First-principles data

HSE06 on r²SCAN geometries run on amorphous InGaZnO4 (cooled at 270 K/ps), In atom (neighbours O at 2.04, 2.08, 2.15, 2.19 and 2.28 Å; nearest metal Ga at 2.93 Å; 3.85 Å from the defect) at interstitial H (charge 0; as H on metal; nearest metals Zn at 1.8 Å, Ga at 2.3 Å, Zn at 2.4 Å, Ga at 2.5 Å and Ga at 3.3 Å) (remark: a learned potential made the glass; the structure isn't a minimum in HSE06; this form is never the stable one in HSE06) finished: local s spin magnetization inside the PAW sphere = 0.001 electrons, l = 1 projected spin population in the atom's PAW augmentation sphere = 0.000 electrons, d contribution to the atomic spin moment inside the PAW sphere = 0.001 electrons